DFT results

Calculations on trigonal Sr3Ga3Ge2SbO14 (space group P321) (biaxially strained by +1.5% in the (0001) plane) with DFT (PBEsol) yield a calculated minimum direct band gap of 3.187 eV.
With SevenNet-0 (machine-learned potential), we obtain for tetragonal Y3Zn2Al (space group P4/mmm) a lowest optical-branch frequency at the BZ center (negative for an imaginary mode) of 66.52 1/cm.
With MACE-MPA-0 (machine-learned potential), we obtain for hexagonal TiCd2 (space group P6/mmm) a polycrystalline shear modulus in the Voigt-Reuss-Hill approximation of 36.79 GPa, a Hill Young's modulus E_H of 95.42 GPa, a single-crystal elastic constant C11 of 150.1 GPa, a single-crystal elastic constant C12 of 68.14 GPa, a single-crystal elastic constant C13 of 37.69 GPa and a single-crystal elastic constant C33 of 126.4 GPa.
With LAK, we obtain for TiPtCuIn (space group F-43m) (on the lattice of TiNiCuIn) a DOS near E_F (about ±0.2 eV) of 0.331 states/eV per atom and a mean magnitude of the group velocity on the Fermi surface of 2.916 10⁵ m/s.
With vdW-DF-cx, we obtain for trigonal Sr2Zn3 (space group P-3m1) (remark: without LO-TO splitting) a top zone-centre optical mode of 273 1/cm.
With HSE06 hybrid DFT, we obtain for tetragonal ScInAl2N4 (space group P-4m2) (under an applied pressure of 5 GPa) a calculated band gap E_g of 3.27 eV.
With DFT-LDA, we obtain for monoclinic Mg3Nb2O8 (space group C2/m) a calculated band gap E_g of 4.07 eV.
Calculations on cubic ScZn4Al (space group F-43m) with SevenNet-0 (machine-learned potential) yield a lowest optical-branch frequency at the BZ center (negative for an imaginary mode) of 60.33 1/cm.
With PBEsol+DMFT, we obtain for KVBr4Cl2 (space group I-4m2) a largest persistent d-electron local moment in the paramagnet of 0.051 μ_B and a largest equal-time local magnetic moment of any d shell of 1.613 μ_B.
With r2SCAN+rVV10, we obtain for CuCoPd2As2 (space group P-4m2) a magnetic moment per atom of 0.17 μ_B/atom.
Calculations on tetragonal LaVO4 (space group I41/amd) (at 1.5 GPa) with DFT (PBEsol) yield a lowest optical-branch frequency at the BZ center (negative for an imaginary mode) of 69.71 1/cm, an ε_∞ (isotropic average) of 4.281, a directionally averaged long-wavelength refractive index of 2.069 and a birefringence (n_e − n_o) of 0.226.
Calculations on cubic Rh2ZnAl (space group Fm-3m) with DFT (PBEsol) yield a lowest optical-branch frequency at the BZ center (negative for an imaginary mode) of 200.4 1/cm.